Simulation summary

- NbReSi (Ima2): DFT-r2SCAN shear modulus 114 GPa, Young's modulus 299 GPa
- HgCdOSe (Pca21): r2SCAN+rVV10 shear modulus 13 GPa, Young's modulus 36 GPa
- La5Cu4As4O4Cl2 (I4/mmm): DFT-r2SCAN shear modulus 40 GPa, Young's modulus 104 GPa
- Na₂Ni(CN)₄·3H₂O (P-1, #2): DFT-r2SCAN shear modulus 7 GPa, Young's modulus 20 GPa
- Ca₃Bi₂Ge₃O₁₂ (Ia-3d, #230): DFT-r2SCAN shear modulus 40 GPa, Young's modulus 107 GPa
- Ta3GeN (Cmcm): r2SCAN+rVV10 shear modulus 109 GPa, Young's modulus 285 GPa
- Sc₂AgSe (P6₃/mmc, #194): DFT-r2SCAN shear modulus 32 GPa, Young's modulus 84 GPa
- MgCrO4 (Cmcm): r2SCAN+rVV10 shear modulus 50 GPa, Young's modulus 122 GPa
- Y₆SbS₄ (Cmcm, #63): DFT-r2SCAN shear modulus 43 GPa, Young's modulus 110 GPa
- Hf₂MoTl (P4/mmm, #123): DFT-r2SCAN shear modulus 56 GPa, Young's modulus 147 GPa
- Zr6Ru7Ga17 (Fm-3m): DFT-r2SCAN shear modulus 66 GPa, Young's modulus 175 GPa
- MnSb₂Se₄ (C2/m, #12): r2SCAN+rVV10 shear modulus 13 GPa, Young's modulus 33 GPa